{"formula": "Ga2TaSbO8", "sg": "Cmmm", "case": "at 6 GPa", "xc": "r²SCAN", "shear modulus (Hill average) [GPa]": 117.2, "Young's modulus (Hill average) [GPa]": 304.6, "Poisson's ratio (Hill average)": 0.300, "longitudinal speed of sound in a polycrystal [km/s]": 7.417, "transverse speed of sound in a polycrystal [km/s]": 3.965}